Simulation summary

Q: What does r2SCAN+rVV10 shifted to the HSE06 gap give for C14H14N8NiO2 (P21/c)?
A: The refractive index at long wavelengths is 1.86, the electronic permittivity is 3.47, the refractive index at 589 nm is 1.93, the birefringence at long wavelengths is 0.455, the birefringence at 589 nm is 0.511 and the Abbe number is 15.